Calculations on tetragonal ScZr2In (I4/mmm) with DFT-r2SCAN yield a Sc 3d orbital occupancy per atom of 1.8, a band center ε_3d − EF of occupied Sc states of -1.19 eV, a Zr 4d orbital occupancy per atom of 3.1, a band center ε_4d − EF of occupied Zr states of -1.20 eV, an In 5s orbital occupancy per atom of 1.2 and a band center ε_5s − EF of occupied In states of -6.06 eV.
Calculations on tetragonal LiTlS2 (I-42d) with DFT-r2SCAN yield a Tl 6s orbital occupancy per atom of 1.1, a band center ε_6s − E_VBM of occupied Tl states of -5.99 eV, a Tl 6p orbital occupancy per atom of 1.4, a S 3p orbital occupancy per atom of 4.8 and a band center ε_3p − E_VBM of occupied S states of -1.50 eV.